{"formula": "C_O-F complex near the a-Al2O3/a-InGaZnO4 interface", "case": "depth in a-InGaZnO4 = 1.2 Å, relative to interface 1", "xc": "hybrid DFT (HSE06)", "remark": "one site in one model; one charge is only metastable; includes a wider rearrangement of the stack; an unsure charge correction; its depth differs with its charge; this method missed its lab check", "transition level above valence band of amorphous InGaZnO4 (+5/+4) [eV]": 5.17}
{"formula": "interstitial-type B defect near the boundary of non-crystalline SiO2 on non-crystalline InGaZnO4", "case": "host a-SiO2, depth from interface 2: 0.6 Å, bonded neighbors: 3 O at q = +3, 3 O at q = +1", "xc": "TASK", "remark": "one site in one model; one charge is only metastable; includes a wider rearrangement of the stack; the defect moves or rebonds away from this site; not converged with the cell's size; an unsure charge correction; the same calculation in HSE06 missed its lab check", "transition level above valence band of amorphous InGaZnO4 (+3/+2) [eV]": 4.05, "transition level above valence band of amorphous InGaZnO4 (+3/+1) [eV]": 2.61}